DFT results

| Crystal | System | Functional | Remark | Result |
|---|---|---|---|---|
| non-crystalline In-Ga oxide of metal composition In:Ga = 1:1 | Ga atom (bonded to 5 O; 3.51 Å from the defect) at an O vacancy with one H 3.3 Å away (charge -1; as H on metal; the missing O was bonded to 1 In and 2 Ga; the metals nearest to the vacant site are In at 1.5 Å, Ga at 1.7 Å, Ga at 2.7 Å, Ga at 3.5 Å and In at 3.7 Å) | r²SCAN | such values missed their lab check; a learned potential made the glass; metals trap two of the electrons, and in HSE06 such forms are almost never as stable as charge +1; the sign means little, as η is near 1 | quadrupole coupling C_Q of ⁷¹Ga -13.1 MHz; field-gradient asymmetry η 0.97 |
| non-crystalline Ga-Zn oxide of metal composition Ga:Zn = 1:2 | Ga atom (bonded to 4 O; 3.71 Å from the defect) at interstitial H (charge -1; as H on metal; nearest metals Zn at 1.7 Å, Ga at 1.7 Å, Ga at 2.7 Å, Zn at 2.8 Å and Zn at 3.1 Å) | HSE06 on r2SCAN geometries | such values missed their lab check; a learned potential made the glass; usually not the lowest form at this charge | quadrupole coupling C_Q of ⁷¹Ga 14.2 MHz |
| amorphous In-Ga-Zn oxide (In:Ga:Zn = 2:3:1) | Ga atom (bonded to 4 O; 3.02 Å from the defect) at interstitial H (charge -1; as a hydroxyl; nearest metals Ga at 2.5 Å, In at 2.7 Å, In at 2.8 Å, In at 3.0 Å and Ga at 3.0 Å) | r²SCAN | such values missed their lab check; a learned potential made the glass; it may ionize in a larger cell; metals trap two of the electrons, and in HSE06 such forms are almost never as stable as charge +1 | quadrupole coupling C_Q of ⁷¹Ga 10.5 MHz; field-gradient asymmetry η 0.82 |
| amorphous Ga-Zn oxide (Ga:Zn = 2:1) | Ga atom (bonded to 4 O; 3.81 Å from the defect) at an O vacancy holding one H (charge -1; as H on metal; the missing O was bonded to 3 Ga; nearest metals Ga at 1.6 Å, Ga at 1.7 Å, Ga at 2.2 Å, Zn at 3.3 Å and Ga at 3.5 Å) | r²SCAN | such values missed their lab check; a learned potential made the glass; metals trap two of the electrons | quadrupole coupling C_Q of ⁷¹Ga -6.3 MHz; field-gradient asymmetry η 0.19 |
| non-crystalline Ga-Zn oxide of metal composition Ga:Zn = 5:1 | Ga atom (bonded to 4 O at 1.83 to 1.86 Å), quenched sample no. 3, free of defects | HSE06 on r2SCAN geometries | such values missed their lab check; a learned potential made the glass | quadrupole coupling C_Q of ⁷¹Ga 4.1 MHz |
| non-crystalline In-Ga oxide of metal composition In:Ga = 1:5 | Ga atom (bonded to 4 O; to 5 O without the defect; 2.64 Å from the defect) at an O vacancy with two H 4.0 and 5.8 Å away (charge +2; as one H on metal and a hydroxyl; the missing O was bonded to 3 Ga; the metals nearest to the vacant site are Ga at 2.1 Å, Ga at 2.2 Å, Ga at 2.6 Å, Ga at 2.8 Å and Ga at 3.0 Å) | LAK on r2SCAN geometries | such values missed their lab check; a learned potential made the glass; includes a lasting rearrangement of the glass | quadrupole coupling C_Q of ⁷¹Ga 23.3 MHz |
| Ga$_2$O$_3$ in the amorphous phase | Ga atom (bonded to 5 O; 2.98 Å from the defect) at an O vacancy (charge 0; the missing O was bonded to 3 Ga; nearest metals Ga at 1.4 Å, Ga at 1.8 Å, Ga at 2.2 Å, Ga at 2.8 Å and Ga at 3.0 Å) | LAK on r2SCAN geometries | such values missed their lab check; a learned potential made the glass | quadrupole coupling C_Q of ⁷¹Ga 14.4 MHz |
| a-In–Ga–Zn–O with cation ratio In:Ga:Zn = 1:1:2 | Ga atom (bonded to 4 O and 1 H; to 4 O without the defect; 1.74 Å from the defect) at interstitial H (charge -1; as H on metal; nearest metals Zn at 1.7 Å, Ga at 1.7 Å, Zn at 2.6 Å, Ga at 3.2 Å and In at 3.3 Å) | LAK on r2SCAN geometries | such values missed their lab check; a learned potential made the glass; usually not the lowest form at this charge; includes a lasting rearrangement of the glass | quadrupole coupling C_Q of ⁷¹Ga 21.4 MHz |
| a-In–Ga–Zn–O with cation ratio In:Ga:Zn = 1:3:6 | Ga atom (bonded to 4 O; to 5 O without the defect; 3.35 Å from the defect) at interstitial H (charge -1; as H on metal; nearest metals Zn at 1.7 Å, Zn at 1.7 Å, Ga at 2.9 Å, Zn at 3.1 Å and Ga at 3.4 Å) | HSE06 on r2SCAN geometries | such values missed their lab check; a learned potential made the glass; usually not the lowest form at this charge; the sign means little, as η is near 1 | quadrupole coupling C_Q of ⁷¹Ga -29.0 MHz |
| a-In–Ga–Zn–O with cation ratio In:Ga:Zn = 3:2:1 | Ga atom (bonded to 4 O; 3.58 Å from the defect) at an O vacancy (charge +2; the missing O was bonded to 2 In, 1 Ga and 1 Zn; nearest metals In at 2.3 Å, In at 2.3 Å, Ga at 2.3 Å, Zn at 2.4 Å and Ga at 3.6 Å) | HSE06 on r2SCAN geometries | such values missed their lab check; a learned potential made the glass; includes a lasting rearrangement of the glass | quadrupole coupling C_Q of ⁷¹Ga 26.3 MHz |
| non-crystalline Ga-Zn oxide of metal composition Ga:Zn = 1:1 | Ga atom (bonded to 4 O at 1.82 to 1.86 Å), quenched sample no. 7, free of defects | HSE06 on r2SCAN geometries | such values missed their lab check; a learned potential made the glass | quadrupole coupling C_Q of ⁷¹Ga 7.7 MHz |
| amorphous In-Ga oxide (In:Ga = 1:2) | Ga atom (neighbours O at 1.91, 1.97, 2.04, 2.09 and 2.34 Å; H at 1.65 Å; nearest metal Ga at 3.04 Å; 1.65 Å from the defect) at interstitial H (charge -1; as H on metal; nearest metals Ga at 1.7 Å, Ga at 1.9 Å, In at 3.3 Å, Ga at 3.4 Å and Ga at 3.4 Å) | r²SCAN | such values missed their lab check; a learned potential made the glass; usually not the lowest form at this charge | quadrupole coupling C_Q of ⁷¹Ga -26.9 MHz; field-gradient asymmetry η 0.45 |
| a-In–Ga–Zn–O with cation ratio In:Ga:Zn = 1:2:1 | Ga atom (bonded to 4 O; 3.68 Å from the defect) at an O vacancy (charge +2; the missing O was bonded to 1 In, 1 Ga and 1 Zn; nearest metals In at 2.1 Å, Zn at 2.3 Å, Ga at 2.6 Å, Ga at 3.7 Å and Ga at 3.9 Å) | HSE06 on r2SCAN geometries | such values missed their lab check; a learned potential made the glass | quadrupole coupling C_Q of ⁷¹Ga 16.7 MHz |
| a-In–Ga–Zn–O with cation ratio In:Ga:Zn = 2:1:3 | Ga atom (bonded to 4 O; 3.21 Å from the defect) at an O vacancy (charge +2; the missing O was bonded to 1 Ga and 3 Zn; nearest metals Zn at 2.2 Å, Ga at 2.2 Å, Zn at 2.2 Å, Zn at 2.6 Å and Ga at 3.2 Å) | HSE06 on r2SCAN geometries | such values missed their lab check; a learned potential made the glass; includes a lasting rearrangement of the glass; the sign means little, as η is near 1 | quadrupole coupling C_Q of ⁷¹Ga -9.3 MHz |
| a-In–Ga–Zn–O with cation ratio In:Ga:Zn = 2:1:2 | Ga atom (bonded to 4 O at 1.80 to 1.90 Å), quenched sample no. 5, free of defects | r²SCAN | such values missed their lab check; a learned potential made the glass | quadrupole coupling C_Q of ⁷¹Ga -18.4 MHz; field-gradient asymmetry η 0.85 |
| a-In–Ga–Zn–O with cation ratio In:Ga:Zn = 1:4:1 | Ga atom (bonded to 5 O at 1.81 to 2.07 Å), quenched sample no. 7, free of defects | HSE06 on r2SCAN geometries | such values missed their lab check; a learned potential made the glass | quadrupole coupling C_Q of ⁷¹Ga -24.9 MHz |